Calculations on B1 Li1 Si1 [F-43m, no. 216] (temperature: 300, carriers: electrons, doping: 19) with r2SCAN yield an AMSET peak σS² along the most favourable axis divided by σS² along the least favourable axis at equal n-type doping and 300 K of 1.0, a maximum figure of merit zT under electron doping at 300 K using an assumed lattice thermal conductivity of 0.90, a conduction-band deformation potential of 3.3 eV, a high-frequency dielectric constant used as input to AMSET of 10.7, a static dielectric constant used in AMSET of 13.2 and an effective polar phonon energy of 87 meV.

With r2SCAN, we obtain for Ag2 Cd1 S4 Si1 [I-42m, no. 121] (temperature: 300, carriers: electrons, doping: 19) an AMSET peak σS² along the most favourable axis divided by σS² along the least favourable axis at equal n-type doping and 300 K of 1.2, a maximum figure of merit zT under electron doping at 300 K using an assumed lattice thermal conductivity of 0.13, a conduction-band deformation potential of 5.2 eV, a high-frequency dielectric constant used as input to AMSET of 5.9 and a static dielectric constant used in AMSET of 8.9.

Calculations on LN-type zinc metastannate (temperature: 300, carriers: electrons, doping: 19) with r2SCAN yield an AMSET peak σS² along the most favourable axis divided by σS² along the least favourable axis at equal n-type doping and 300 K of 1.0, a maximum figure of merit zT under electron doping at 300 K using an assumed lattice thermal conductivity of 0.08, a conduction-band deformation potential of 8.1 eV, a high-frequency dielectric constant used as input to AMSET of 4.3, a static dielectric constant used in AMSET of 15.8 and an effective polar phonon energy of 58 meV.

Calculations on orthorhombic yttrium molybdate [Pbcn, no. 60] (temperature: 300, carriers: electrons, doping: 19) with r2SCAN yield an AMSET peak σS² along the most favourable axis divided by σS² along the least favourable axis at equal n-type doping and 300 K of 8.6, a maximum figure of merit zT under electron doping at 300 K using an assumed lattice thermal conductivity of 0.16, a conduction-band deformation potential of 0.7 eV, a high-frequency dielectric constant used as input to AMSET of 2.8, a static dielectric constant used in AMSET of 7.0 and an effective polar phonon energy of 44 meV.

Calculations on Ag1 Al1 Cd2 Te4 [I-42m, no. 121] (temperature: 300, carriers: electrons, doping: 19) with r2SCAN yield an AMSET peak σS² along the most favourable axis divided by σS² along the least favourable axis at equal n-type doping and 300 K of 1.0, a maximum figure of merit zT under electron doping at 300 K using an assumed lattice thermal conductivity of 0.17, a conduction-band deformation potential of 5.5 eV, a high-frequency dielectric constant used as input to AMSET of 7.5, a static dielectric constant used in AMSET of 10.3 and an effective polar phonon energy of 20 meV.

Calculations on In1 S3 Si1 [P-31m, no. 162] (temperature: 300, carriers: electrons, doping: 19) with r2SCAN yield an AMSET peak σS² along the most favourable axis divided by σS² along the least favourable axis at equal n-type doping and 300 K of 1.1, a maximum figure of merit zT under electron doping at 300 K using an assumed lattice thermal conductivity of 0.13, a conduction-band deformation potential of 3.8 eV and a high-frequency dielectric constant used as input to AMSET of 6.3.

With r2SCAN, we obtain for zincblende magnesium selenide (temperature: 300, carriers: electrons, doping: 19) an AMSET peak σS² along the most favourable axis divided by σS² along the least favourable axis at equal n-type doping and 300 K of 1.0, a maximum figure of merit zT under electron doping at 300 K using an assumed lattice thermal conductivity of 0.11, a conduction-band deformation potential of 3.1 eV, a high-frequency dielectric constant used as input to AMSET of 4.2, a static dielectric constant used in AMSET of 6.6 and an effective polar phonon energy of 43 meV.